* GaBNP (space group R3m, No. 160): PBE+D3(BJ) (remark: doubtful) ε(0) 10.4
* Ti₂Si₃C₅ (space group P3m1, No. 156): DFT-PBEsol (remark: doubtful) ε(0) 18.1
* Mg₂SSe (space group R3m, No. 160): DFT-PBE ε(0) 7.0
* GaInAl₂O₆ (space group P3̄m1, No. 164): DFT-PBEsol ε(0) 12.0
* zinc-blende GaP (space group F4̄3m, No. 216): DFT-PBEsol ε(0) 12.7 [measured: static permittivity 11 (298 K)]
* ScInN₂ (space group P3m1, No. 156), -2% biaxial strain in the (0001) plane: DFT-PBEsol ε(0) 12.5
* MgZnO₂ (space group R3m, No. 160), +1.2% biaxial strain in the (0001) plane: DFT-r2SCAN ε(0) 7.3
* InAl₃N₄ (space group Cm, No. 8): DFT-PBEsol ε(0) 9.6